Calculated properties

compound, space group, system, functional, result, experiment
Sr(SCN)2, No. 15, S_N center, r2SCAN with HSE06 band edges, no. of unpaired e⁻ (charge +1) 0.00; no. of unpaired e⁻ (charge 0) 1; no. of unpaired e⁻ (charge -1) 0.00; no. of unpaired e⁻ (charge -2) 1; no. of unpaired e⁻ (charge -3) 0.00, -
(130)-oriented SrLaCuSe3 surface, No. 63, "terminated by Cu over SrSe, from the bulk band edges", HSE06, electron affinity 2.71 eV, -
(010)-oriented C7H3AgN2O6 surface, No. 14, "terminated by O over ON, from the bulk band edges", HSE06, VBM depth below vacuum 7.11 eV, -
CaZn2.5Ni2.5, No. 191, random substitutional alloy, r²SCAN, average first-neighbour Zn–Zn interatomic distance 2.58 Å; avg. NN spacing (Zn–Ni) 2.49 Å; average first-neighbour Ni–Ni interatomic distance 2.46 Å, -
ScNbO4, No. 30, O_i center, r2SCAN with HSE06 band edges, charge-state transition level (+3/+2) referenced to the VBM 0.61 eV; charge-state transition level (+3/+2) under the CBM 4.31 eV; charge-state transition level (+2/0) referenced to the VBM 1.17 eV; charge-state transition level (+2/0) under the CBM 3.75 eV; charge-state transition level (0/-2) referenced to the VBM 2.40 eV; charge-state transition level (0/-2) under the CBM 2.52 eV, -
Rb2Sb2Se3S, No. 1, "H_i center, optimal growth conditions for forming the defect", r2SCAN+rVV10 with HSE06 band edges, defect formation enthalpy with the Fermi energy at midgap 1.18 eV, -
(211)-oriented cubic HfO2 surface, No. 225, "terminated by O (out of HfO2) over HfO (out of HfO2) and HfO2, from the bulk band edges", r²SCAN, electron affinity 3.30 eV, HfO2 (phase not stated): electron affinity 2.7 eV
(100)-oriented C4H8CuN4O8 surface, No. 15, "terminated by H over CN, from the bulk band edges", HSE06, VBM depth below vacuum 7.15 eV, -